Task: estimate the r2SCAN+rVV10 result for Sr2NaSbO (P4/mmm, #123).
Answer: energy separation ΔE to the next valence band 0.25 eV

Q: What does r²SCAN give for RhMo2B2 (Immm, #71)?
A: The mean atoms-in-molecules (AIM) charge on Mo is 0.89 e, the mean atoms-in-molecules (AIM) charge on Rh is -0.65 e and the mean atoms-in-molecules (AIM) charge on B is -0.56 e.

Q: What does r²SCAN give for Na5SiAs3 (P21/c, #14)?
A: The zz component of the Si electric-field-gradient tensor in its principal axis system is -1.33 ×10²¹ V/m² and the asymmetry parameter of the electric field gradient at Si is 0.82.

Task: estimate the r²SCAN result for Fe2Co3 (I4/mmm).
Answer: elastic stiffness C11 313 GPa, elastic stiffness C12 146 GPa, elastic stiffness C13 145 GPa, elastic stiffness C33 317 GPa, elastic stiffness C44 154 GPa and elastic stiffness C66 153 GPa

Q: What does r2SCAN+rVV10 give for MgY3La4Te8 (R-3m, #166)?
A: The formation enthalpy is -1.60 eV atom⁻¹.

Q: What does r²SCAN give for Mn2CoPt8 (C2/m)?
A: The calculated SOC-corrected band gap is 0.00 eV.

Q: What does r²SCAN give for Mn7Hf2 (C2/m, #12)?
A: The zz component of the Hf electric-field-gradient tensor in its principal axis system is 5.05 ×10²¹ V/m², the asymmetry parameter of the electric field gradient at Hf is 0.91, the modulus of the hafnium nuclear quadrupole coupling e²Qq/h is 411 MHz and the highest pure quadrupole resonance frequency of hafnium is 80.4 MHz.

Q: What does r2SCAN+rVV10 give for CsPHS3 (Cm, #8)?
A: The formation enthalpy is -0.73 eV atom⁻¹.

Task: estimate the r²SCAN result for RuMg8 (I4/mmm, #139).
Answer: bulk modulus B 48 GPa

Q: What does r2SCAN+U give for beta-MnO2 (P42/mnm)?
A: The net spin moment is 0.00 μB/atom.

Q: What does r2SCAN+rVV10 give for AuNbS3 (P21/m)?
A: The calculated smallest direct gap including spin–orbit coupling (SOC) is 0.34 eV.

Q: What does r2SCAN+rVV10 give for AgYSe2 (P3m1, #156)?
A: The bulk modulus B is 60 GPa.